Calculated properties

Sc2PtGa3 (P3m1) by DFT-r2SCAN → volume per atom 17.9 Å3/atom
Rb4H2IBr (P2/m) by r²SCAN+rVV10 → volume per atom 35.4 Å3/atom
YAg4Al8 (I4/mmm) by DFT-r2SCAN → volume per atom 17.4 Å3/atom
Mn2Co3Zn3 (Pmmm) by DFT-r2SCAN → volume per atom 12.4 Å3/atom